| Formula | System | Functional | Remark | Result |
|---|---|---|---|---|
| TaSi2(10-12) slab with one Sb atom substituted at the Ta site 0.8 Å below its Si-terminated surface | structural relaxation displaces antimony from the site | r2SCAN+rVV10 on rescaled rev-vdW-DF2 geometries | the same calculation in rev-vdW-DF2 missed its lab check on pure metals; metastable, as the impurity lies lower away from the site; reference state: metastable, as a structure with a displaced host atom lies lower | energy of segregation from the corresponding site 4.2 Å deep to this site (negative if favorable) -3.78 eV |
| a-Ga-Zn-O (cation ratio Ga:Zn = 5:1) | O atom (bonded to 2 Ga and 1 Zn; 3.19 Å from the defect) at an O vacancy holding one H (charge -1; as H on metal; the missing O was bonded to 2 Ga and 1 Zn; nearest metals Ga at 1.2 Å, Ga at 1.8 Å, Zn at 2.5 Å, Ga at 3.3 Å and Ga at 3.3 Å) | LAK on r2SCAN geometries | such values missed their lab check; a learned potential made the glass; metals trap two of the electrons, and in HSE06 such forms are almost never as stable as charge +1 | ¹⁷O quadrupolar coupling constant C_Q 5.27 MHz |
| corundum (aluminum(III) oxide) | Sb(Al), charge -3, spin 1/2, about C1 symmetry, nucleus: Sb with 3 O at 2.12 to 2.34 Å, part of the defect and with the most spin | r2SCAN on HSE06 geometries | this charge is never the stable one | C_Q(¹²¹Sb) 1240 MHz; spin-up minus spin-down electron count in the atom's Voronoi cell 0.409 electrons |
| C2* decomposition to 2 C* over molybdenum (111) | - | harmonic transition-state theory on r2SCAN+rVV10//rev-vdW-DF2 | the same calculation in rev-vdW-DF2 missed its lab check on barriers | log10 of the forward rate constant in s⁻¹ at 200 °C -9.3; log10 of the forward rate constant in s⁻¹ at 300 °C -5.4; log10 of the forward rate constant in s⁻¹ at 400 °C -2.7; common logarithm of the rate constant of the back reaction in s⁻¹ per site, at 300 °C and unit coverages 1.6 |